First-principles data

Compound & Symmetry & System & Functional & Near-Fermi-level density of states (DOS, window half-width ≈ 0.4 eV) [states/eV per atom] \\
\hline
Hf$_{2}$CO & R-3m & N substitutional on C, 25% N substitution & LAK & 0.250 \\